Computed values

| compound | space group | system | theory | remark | result |
|---|---|---|---|---|---|
| maldonite (BiAu2) | - | - | TPSS | - | DOS near EF (about ±0.2 eV) 0.225 states/eV per atom |
| rhombohedral lead silicofluoride | R-3, No. 148 | (10-10) biaxial strain, ε = -1% | DFT (PBEsol) | doubtful | mh* (harmonic average over directions) 4.149 m_e |
| monoclinic WNbAs2P2 | Cm, No. 8 | [001] axis strained uniaxially by +3% | DFT (PBEsol) | - | DOS near EF (about ±0.2 eV) 0.406 states/eV per atom; strain energy 9.734 meV per atom; uniaxial stress (tension positive) 6.558 GPa |
| orthorhombic Ag4Au | Ccce, No. 68 | - | DFT (r2SCAN) | - | DOS near EF (about ±0.2 eV) 0.241 states/eV per atom |
| Sn3ZrS8 | - | 2D sheet, ΔL/L0 = +1.5% along the in-plane direction orthogonal to a shortest lattice vector, other dimensions clamped | DFT-LDA | doubtful: the differences between the cells may be largely numerical noise or rounding | average electron effective mass 0.37 m_e |
| tetragonal Pd2MnSb | P4/mmm, No. 123 | NSP calculation | AM05 | - | calculated bandgap energy 0.0 eV |
| cubic PbNiCoFe | F-43m, No. 216 | - | PET-OMat-S (machine-learned potential) | without LO-TO splitting | highest phonon wavenumber at q = 0 (without LO–TO splitting) 180 1/cm |
| RuCu2Al3 | Fmm2 | - | revTPSS | - | DOS near EF (about ±0.2 eV) 0.440 states/eV per atom |